Simulation summary

compound & system & theory & remark & isotropic hyperfine constant A$_{iso}$ of ¹¹⁵In [MHz] & smallest-magnitude eigenvalue of the In-115 hyperfine matrix [MHz] & ¹¹⁵In HFCC (intermediate-magnitude principal component) [MHz] & ¹¹⁵In HFCC (largest-magnitude principal component) [MHz] \\
\hline
low-density a-InGaZnO$_{4}$ (ρ = 5.24 g/cm³) & In atom (neighbours O at 2.07, 2.08, 2.09, 2.24 and 2.25 Å; nearest metal Zn at 3.13 Å; 4.28 Å from the defect) at an O vacancy holding one H (charge 0; as H on metal; the missing O was bonded to 2 In and 2 Zn; nearest metals In at 2.0 Å, Zn at 2.2 Å, Zn at 2.2 Å, In at 2.2 Å and Ga at 2.7 Å) & LAK on r²SCAN geometries & not checked against measurements; a learned potential made the glass; it may ionize in a larger cell; the isotropic part lacks core polarization; this form is never the stable one in HSE06 & 148 & 143 & 143 & 158 \\